Calculated properties

With a learned potential, on a structure that the potential relaxed and DFT didn't, we obtain for Ti3V2Be (space group P-3m1, trigonal) a mean atomic volume of the structure optimised with a machine-learned potential and not with DFT of 14.77 A^3/atom, a MLFF formation energy E_form of the MLFF-optimised structure without DFT re-optimisation of 0.108 eV atom⁻¹ and a MLIP energy above competing phases (MLIP-relaxed structure, no DFT relaxation) of 161 meV per atom.

Calculations on NaBaAlReO6 (space group F-43m) with a learned potential, on a structure that the potential relaxed and DFT didn't yield a mean atomic volume of the structure optimised with a machine-learned potential and not with DFT of 11.37 A^3/atom, a MLFF formation energy E_form of the MLFF-optimised structure without DFT re-optimisation of -2.468 eV atom⁻¹ and a MLIP energy above competing phases (MLIP-relaxed structure, no DFT relaxation) of 117 meV per atom.

With a learned potential, on a structure that the potential relaxed and DFT didn't, we obtain for YMn4B (space group P-6m2, hexagonal) a mean atomic volume of the structure optimised with a machine-learned potential and not with DFT of 13.92 A^3/atom, a MLFF formation energy E_form of the MLFF-optimised structure without DFT re-optimisation of 0.029 eV atom⁻¹ and a MLIP energy above competing phases (MLIP-relaxed structure, no DFT relaxation) of 213 meV per atom.

Calculations on ZrRuP2 (space group Pbcn) with a learned potential, on a structure that the potential relaxed and DFT didn't yield a mean atomic volume of the structure optimised with a machine-learned potential and not with DFT of 15.81 A^3/atom, a MLFF formation energy E_form of the MLFF-optimised structure without DFT re-optimisation of -0.961 eV atom⁻¹ and a MLIP energy above competing phases (MLIP-relaxed structure, no DFT relaxation) of 131 meV per atom.